| Compound | Case | Functional | Remark | Interatomic distance across the newly formed Hf–N bond in the relaxed product [Å] |
|---|---|---|---|---|
| AlN(0001) with 3/4 ML NH2 and 1/4 ML NH3 on the top-layer Al atoms | reaction N-H* + HfCp(OMe)3 → N-Hf(OMe)3* + CpH (HfCp(OMe)3 = (cyclopentadienyl)trimethoxohafnium), 1.00 nm² cell | r2SCAN+rVV10 | the polar slab has an unscreened field | 2.26 |
| (111) face of TiN with a complete NH adlayer in the bulk-continuation nitrogen sites | reaction N-H* + Hf(NMe2)4 → N-Hf(NMe2)3* + HNMe2 (Hf(NMe2)4 = tetrakis(dimethylamido)hafnium), 0.93 nm² cell | r2SCAN+rVV10 | includes a surface proton's move | 2.37 |